At the r2SCAN+U level, Ag2Ni2O5 (space group No. 69) shows a nearest neighbours (Ni–O) of 1.90 Å and a nearest neighbours (Ag–O) of 2.13 Å. At the r2SCAN + spin-orbit coupling level, K2MgH4 (space group No. 139) shows a valence spin splitting of 0.00 meV, a valence spin splitting coefficient α of 0.00 eV Å, a conduction spin splitting of 0.00 meV and a conduction spin splitting coefficient α of 0.00 eV Å. At the r2SCAN level, Hf2Se3 (space group No. 12) shows an absorption of a small sphere in water (400 to 700 nm) of 22 μm²/μm³ and an absorption of a small sphere in water (700 to 1350 nm) of 11 μm²/μm³. According to r2SCAN+rVV10, La4GeAsI2 (space group No. 10) has an electrons per atom (filled shells, I 5p) of 5.2 and a band centre from the Fermi level (filled shells, I 5p) of -5.53 eV. According to r2SCAN+rVV10, Y2I3 (space group C2/m) has a distance to the next valence band of 0.07 eV. At the r2SCAN level, Cu3Si (space group No. 225) shows an absorption of a small sphere in water (400 to 700 nm) of 13 μm²/μm³ and an absorption of a small sphere in water (700 to 1350 nm) of 11 μm²/μm³. According to r2SCAN, Hf2InP (space group No. 166) has a colour CIELAB (L*) of 79, a colour CIELAB (a*) of -2, a colour CIELAB (b*) of 0.00 and a colour CIELAB (C*) of 2. According to r2SCAN + spin-orbit coupling, NaHgF3 (space group No. 198) has a valence spin splitting of 0.00 meV and a conduction spin splitting of 0.00 meV. At the r2SCAN+rVV10 level, K2LiAgSe2 (space group No. 72) shows a distance to the next valence band of 0.11 eV. At the r2SCAN level, RbEr(SeO3)Cl2 (space group No. 14) (remark: 4f levels left out) shows an energy above hull of 0.0 meV/atom and a density of 3.95 g/cm³. According to r2SCAN+U, AlV2O4 (space group No. 141) has a quadrupole coupling size (V) of 5.52 MHz, a highest NQR line (V) of 1.14 MHz, a field gradient Vzz (O) of 3.15 ×10²¹ V/m², a field gradient's asymmetry (O) of 0.24, a quadrupole coupling size (O) of 1.95 MHz and a highest NQR line (O) of 0.579 MHz. According to r2SCAN, Y2NiRuZn (space group No. 44) has a mean Bader basin volume (Y) of 16.0 Å³, a mean Bader basin volume (Ni) of 19.6 Å³, a mean Bader basin volume (Ru) of 25.7 Å³ and a mean Bader basin volume (Zn) of 18.2 Å³.